Simulation summary

When MnSbSe2I (C2/m) (+1.5% biaxial strain in the (001) plane) is calculated with DFT (PBE), the computed band gap is 0.44 eV. We ran RPBE on strontium lanthanum tin oxide (SrLa₂SnO₆) (P2₁/c) (at 1.5 GPa) and found that its computed band gap is 2.07 eV.